Calculated properties

We ran r²SCAN molecular dynamics on one impact of a neutral 15 eV He atom on bare W(100) (incident along the normal, on a line that passes 0.35 Å from W 1.5 Å below the top and 1.87 Å from W 3.1 Å below the top, slab at 0 K, depths below the host's highest atom, negative above it) (remark: one trajectory, not a mean) and found that its depth coordinate of the projectile at time 17.8 fs is 0.17 angstrom, its depth coordinate of the projectile at time 24.7 fs is -1.03 angstrom, its depth coordinate of the projectile at time 27.4 fs is -1.61 angstrom, its depth coordinate of the projectile at time 30 fs is -2.20 angstrom and its depth coordinate of the projectile at time 35.1 fs is -3.37 angstrom.
When one impact of a neutral 25 eV Ar atom on fluorinated monoclinic HfO2(-111), with 18.3 F per nm² (incident along the normal, aimed at a point 0.1 Å from the highest atom, which is F, on a line that passes 0.08 Å from F 1.8 Å above the top and 0.69 Å from Hf at the top, slab at 0 K, depths below the host's highest atom, negative above it) is calculated with r²SCAN molecular dynamics (remark: one trajectory, not a mean), the depth coordinate of the projectile at time 1.2 fs is -5.00 angstrom, the depth coordinate of the projectile at time 7.1 fs is -4.35 angstrom, the depth coordinate of the projectile at time 13.1 fs is -3.70 angstrom, the depth coordinate of the projectile at time 19.9 fs is -3.07 angstrom, the depth coordinate of the projectile at time 21.6 fs is -2.96 angstrom and the depth coordinate of the projectile at time 55.3 fs is -2.87 angstrom.
When one impact of a neutral 75 eV Ar atom on clean Si(100) surface with the p(2×2) buckled-dimer reconstruction (normally incident on a substrate at 0 K, aimed 0.1 Å off the outermost silicon atom, along a line 0.10 Å from top-layer silicon and 1.82 Å from silicon 1.4 Å beneath the top, depths from the outermost substrate atom, negative on the vacuum side) is calculated with r²SCAN molecular dynamics (remark: one trajectory, not a mean), the depth coordinate of the projectile at time 0.7 fs is -3.77 angstrom, the depth coordinate of the projectile at time 4.1 fs is -3.12 angstrom, the depth coordinate of the projectile at time 7.5 fs is -2.47 angstrom, the depth coordinate of the projectile at time 11 fs is -1.82 angstrom, the depth coordinate of the projectile at time 14.7 fs is -1.18 angstrom and the depth coordinate of the projectile at time 16.4 fs is -0.96 angstrom.
When one impact of a neutral 5 eV Ar atom on graphite(0001) (incident at 45° from the normal, on a line that passes 1.90 Å from C at the top and 0.92 Å from C at the top, slab at 0 K, depths below the host's highest atom, negative above it) is calculated with r²SCAN molecular dynamics (remark: one trajectory, not a mean), the depth coordinate of the projectile at time 1.3 fs is -3.41 angstrom, the depth coordinate of the projectile at time 15.6 fs is -2.91 angstrom, the depth coordinate of the projectile at time 28.6 fs is -2.49 angstrom, the depth coordinate of the projectile at time 44.2 fs is -2.12 angstrom, the depth coordinate of the projectile at time 46.8 fs is -2.08 angstrom and the depth coordinate of the projectile at time 62.4 fs is -2.03 angstrom.
When one impact of a neutral 14.3 eV Xe atom on bare Pt(111) (incident at 45° from the normal, on a line that passes 0.44 Å from Pt at the top and 1.89 Å from Pt at the top, slab at 0 K, depths below the host's highest atom, negative above it) is calculated with r²SCAN molecular dynamics (remark: one trajectory, not a mean), the depth coordinate of the projectile at time 1.3 fs is -4.19 angstrom, the depth coordinate of the projectile at time 16.5 fs is -3.69 angstrom, the depth coordinate of the projectile at time 30.6 fs is -3.23 angstrom, the depth coordinate of the projectile at time 44.8 fs is -2.77 angstrom, the depth coordinate of the projectile at time 59.1 fs is -2.32 angstrom and the depth coordinate of the projectile at time 74 fs is -1.90 angstrom.